Simulation summary

| compound | system | theory | remark | lower limit of log10 of the uptake rate on H-covered Ru over that on SiO2 (250 °C) | lower limit of log10 of the uptake rate on H-covered Ru over that on SiO2 (400 °C) | lower limit of log10 of the uptake rate on H-covered Ru over that on SiO2 (550 °C) | upper limit of log10 of the uptake rate on H-covered Ru over that on SiO2 (250 °C) | upper limit of log10 of the uptake rate on H-covered Ru over that on SiO2 (400 °C) | upper limit of log10 of the uptake rate on H-covered Ru over that on SiO2 (550 °C) |
|---|---|---|---|---|---|---|---|---|---|
| Ru(0001), with a full layer of H in fcc hollows versus amorphous SiO2 with 4.1 OH per nm² | initial uptake of MoCl5 with no inhibitor, gas-phase precursor at a pressure of 10 Pa | transition-state theory on optB88-vdW//r2SCAN+rVV10 (no better than guessing on published processes) | r2SCAN+rVV10 missed its lab check on sticking probabilities; first steps on ideal surfaces, not a film's selectivity; one patch of a glass that a learned potential made; the limits are for a further step that takes 1 s or no time; the slab has a lower form; this approach missed its lab check on selectivity; uptake on SiO2 may be too low | -10.0 | -11.1 | -11.4 | -2.6 | -2.7 | -2.4 |